Simulation summary

r2SCAN meta-GGA predicts that Ta8Nb3 (space group C2/m) has a shortest Nb–neighbor distance in the first coordination shell of 2.823 angstrom and a maximum first-shell Nb–neighbour separation r_max of 2.871 angstrom.
N12-SX gives ZnPb2S2Se (space group Cmc21) (-0.5% (001) biaxial strain) a calculated band gap Eg of 1.70 eV.
vdW-DF3-opt1 predicts that NiRh4Si2 (space group R-3m) has an electronic density of states near the Fermi level (within about 0.2 eV) of 0.763 states/eV per atom.
SevenNet-l3i5 (machine-learned potential) gives PdAu2In4 (space group R-3m) a V/N of 23.3 A^3/atom.
r2SCAN+D3(BJ) predicts that NbVI6 (space group P-31m) (+1.5% uniaxial strain along [11-20], other dimensions held) (remark: doubtful: the gap is so narrow that the bands may be crossed or inverted) has a calculated band gap Eg of 0.08 eV.
DFT-LDA predicts that Al2Cd2S2Se3 (space group P-3m1) (remark: doubtful: it includes the strain energy of another functional's geometry) has an E_form of -0.80 eV per atom.
MACE-MPA-0 (machine-learned potential) gives Ta3ScB4 (space group Pmm2) an E_form of -0.72 eV per atom.
GGA-PBEsol gives MnGe2 (space group C2/m) an E_form of -0.11 eV per atom.
r2SCAN meta-GGA predicts that ZnPd3Y2Si4 (space group P-4m2) has an electronic density of states near the Fermi level (within about 0.2 eV) of 0.286 states/eV per atom.
HSE06 hybrid DFT predicts that Ni2FeCa4C5 (space group C2/m) (-1.5% (001) biaxial strain) (remark: not the ground state; doubtful: the run may have ended in a false, metastable or unconverged electronic or spin state) has a net magnetic moment μ of 0.24 μ_B/atom.
HSE06+D3(BJ) predicts that C6H4N2O4 (space group P21/c) has a calculated band gap Eg of 3.28 eV.
PET-MAD-S 1.6 (machine-learned potential) gives ordered HgS0.5Se0.5 (space group P3m1) a stiffness matrix element C44 of 12.23 GPa, a ν_VRH of 0.370, a longitudinal sound velocity vl (polycrystalline) of 3.007 km/s, a polycrystalline transverse sound velocity of 1.366 km/s and a Debye temperature from elastic constants of 151.1 K.
GGA-PBEsol predicts that Al5In2As6Sb (space group R3m) (-0.75% strain applied along the [1-100] axis) has a strain energy of 0.264 meV atom⁻¹ and a uniaxial stress (tension positive) of -0.533 GPa.
r2SCAN-L predicts that WTaS3Se (space group P3m1) (remark: doubtful: it includes the strain energy of another functional's geometry) has an E_form of -0.95 eV per atom.
GGA-PBEsol gives D019 Fe3Ge (-1.2% strain applied along the [0001] axis) a net magnetic moment μ of 1.54 μ_B/atom. When unstrained Fe3Ge (ε (hexagonal), P63/mmc) is measured, the saturation moment per atom is 1.65 μB.
GGA-PBEsol gives Ba2Ca2ZnCu (space group Amm2) an electronic density of states near the Fermi level (within about 0.2 eV) of 1.011 states/eV per atom.
MACE-MPA-0 (machine-learned potential) gives CaLaAl4 (space group F-43m) a V/N of 21.8 A^3/atom.
GGA-PBEsol predicts that Cu4P3Te4 (space group P-1) has a V/N of 21.8 A^3/atom.
PET-MAD-S 1.6 (machine-learned potential) predicts that SnSi2 (space group I4/mmm) has a relative total energy (Pm phase taken as zero) of 453.7 meV atom⁻¹.
r2SCAN meta-GGA gives Sn5S2Se2Te (space group R3m) (+1.6% (10-10) biaxial strain) a V/N of 28.2 A^3/atom.
r2SCAN meta-GGA predicts that SrGaTaO5 (space group C2/c) (+1.5% uniaxial strain along [010], other dimensions held) has an electron band mass of 0.69 m_0.
OFR2 predicts that ZnPbSbF (space group P4/nmm) has an electronic density of states near the Fermi level (within about 0.2 eV) of 0.161 states/eV per atom.
HSE06 hybrid DFT predicts that SnZnAgNaS4 (space group I-4) (+2% (100) biaxial strain) has a calculated direct gap Eg,dir of 2.029 eV, a strain energy of 2.935 meV atom⁻¹ and a mean in-plane stress (negative in compression) of 0.874 GPa.
GGA-PBEsol predicts that InLa3Ba3O9 (space group R3) has a calculated band gap Eg of 2.69 eV.